{"compound": "CH₃-terminated Si(111) (one CH₃ per top-layer Si)", "system": "etch step (*Si)3Si(CH3) + H2O(g) + H2O(g) → (*Si)2Si(CH3)(OH) + *SiH + H2O(g) (H2O breaking the Si-Si back bond, with a second H2O as the proton's relay), simulation cell of 1.15 nm²", "method": "r²SCAN+rVV10", "remark": "this method missed its lab check on barriers; a higher saddle may lie on the way; the saddle covers only a later part of the step", "intrinsic activation barrier (referenced to the adsorbed reactants) [eV]": 3.47, "E(TS) − E(separated reactants) [eV]": 2.96}
{"compound": "otherwise unpassivated Si(001)-(2×1)", "system": "reaction PH2* → PH* + H* (decomposition of an adsorbed fragment; the group's H moves to a surface Si atom that is two bonds from its site, and its P atom bonds to a surface Si atom that is two bonds from its site) at the two atoms of one dimer (Si-PH2 and Ge-H), A = 2.36 nm² per surface cell", "method": "HSE06-D3(BJ)//r²SCAN+rVV10", "remark": "r2SCAN+rVV10 missed its lab check on barriers; a bare dimer is flat rather than buckled in some state; a spin crossing wasn't calculated; its electronic state is in doubt", "Ea [eV]": 1.17, "reverse reaction barrier [eV]": 1.41}
{"compound": "amorphous SiO₂ with 4.1 OH per 100 Å² of surface", "system": "reaction O-H* + HfCp2Me2 → O-Hf(C5H5)2Me* + CH4 (HfCp2Me2 = bis(cyclopentadienyl)dimethylhafnium), A = 1.45 nm² per cell", "method": "r²SCAN+rVV10", "remark": "this method missed its lab check on barriers; a lower path may exist; one patch of a glass that a learned potential made; the slab has a lower form", "ΔE‡ (from the adsorbed state) [eV]": 0.46, "apparent barrier (transition state vs. separated reactants) [eV]": -0.74}
{"compound": "otherwise clean Al₀.₅Ga₀.₅As(110) surface", "system": "reaction H* + H* → H2(g) (recombinative desorption) at two bonded surface atoms (Ga-H and As-H), A = 1.36 nm² per surface cell", "method": "rev-vdW-DF2//r²SCAN+rVV10", "remark": "r2SCAN+rVV10 missed its lab check on barriers; a higher saddle may lie on the way; one random arrangement of the alloy", "Ea [eV]": 1.27, "reverse activation energy from the adsorbed products [eV]": 1.34}
{"compound": "β-Si3N4(0001) with 6.0 OH and 6.0 NH per nm²", "system": "reaction O-H* + SiMe3(NMe2) → O-SiMe3* + HNMe2 (first ligand exchange), 1.50 nm² cell", "method": "ωB97M-V//r²SCAN+rVV10 with a CCSD(T) cluster correction", "remark": "r2SCAN+rVV10 missed its lab check on barriers", "transition-state energy relative to the adsorbed state [eV]": 0.44, "apparent activation energy (TS relative to the separated reactants) [eV]": -0.44, "reverse activation energy from the adsorbed products [eV]": 1.36, "ΔE‡_overall, largest rise from any state to a subsequent one, desorption step included [eV]": 0.80}
{"compound": "otherwise unpassivated Ge(001)-(2×1)", "system": "reaction CH3* + H* → CH4(g) (recombinative desorption) at the two atoms of one dimer (Ge-CH3 and Ge-H), A = 2.56 nm² per surface cell", "method": "HSE06-D3(BJ)//r²SCAN+rVV10", "remark": "r2SCAN+rVV10 missed its lab check on barriers", "Ea [eV]": 2.54, "reverse activation energy from the adsorbed products [eV]": 1.66}
{"compound": "α-Al₂O₃(0001), hydroxylated, 15.3 bridging OH groups/nm²", "system": "reaction O-H* + O-MoCl4* → (O)2MoCl3* + HCl (later ligand exchange; following O-H* + MoCl5 → O-MoCl4* + HCl; the grafted Mo is bonded to one O of the surface), A = 1.37 nm² per surface cell", "method": "HSE06-D3(BJ)//r²SCAN+rVV10", "remark": "r2SCAN+rVV10 missed its lab check on barriers", "Ea [eV]": 1.10}
{"compound": "amorphous HfO₂ with 6.7 OH per 100 Å² of surface", "system": "reaction O-H* + Hf(MeCp)2Me2 → O-Hf(MeCp)Me2* + MeCpH (Hf(MeCp)2Me2 = dimethylbis(methylcyclopentadienyl)hafnium) at a full inhibitor layer of bis(dimethylamino)dimethylsilane (bound by SiMe2(NMe2)2 + H* → SiC4H12N* + C2H7N; 1.7 per nm²), A = 1.19 nm² per cell", "method": "HSE06-D3(BJ)//r²SCAN+rVV10", "remark": "not checked against measurements; a higher saddle may lie on the way; a surface atom is drawn up, over an unknown barrier; an unconfirmed saddle; crowded by its periodic images; one patch of a glass that a learned potential made", "ΔE‡ (from the adsorbed state) [eV]": 3.40}
{"compound": "TiN(100) (clean surface)", "system": "reaction [C5H7O2]* + Ru(dmbd)(CO)3 → [C5H7O2]Ru(dmbd)(CO)2* + CO (Ru(dmbd)(CO)3 = tricarbonyl(2,3-dimethylbutadiene)ruthenium) at a full inhibitor layer of acetylacetone (enol) (bound by Hacac → C5H7O2* + ½ H2; 3.4 per nm²), less one molecule per cell,, A = 1.78 nm² per cell", "method": "rev-vdW-DF2//r²SCAN+rVV10", "remark": "not checked against measurements; from a constrained structure, not a true saddle; its electronic state is in doubt", "ΔE‡ (from the adsorbed state) [eV]": 3.05}
{"compound": "Mo(110) with its terrace covered by 0.9 Br per nm²", "system": "etch step *Mo + *Br → MoBr(g) (the Mo is an adatom, and takes Br from the terrace), surface area of 1.12 nm² per cell", "method": "r²SCAN+rVV10", "remark": "not checked against measurements; a higher saddle may lie on the way; a lower path may exist", "Ea [eV]": 0.48, "reverse activation energy from the adsorbed products [eV]": 0.05}
{"compound": "Pt(111) (clean surface)", "system": "reaction BuPO3H2 → C4H10O3P* + H* (by C-H scission; BuPO3H2 = butylphosphonic acid), A = 1.07 nm² per cell", "method": "r²SCAN+rVV10", "remark": "this method missed its lab check on barriers; its electronic state is in doubt", "ΔE‡ (from the adsorbed state) [eV]": 0.88, "apparent barrier (transition state vs. separated reactants) [eV]": -0.76}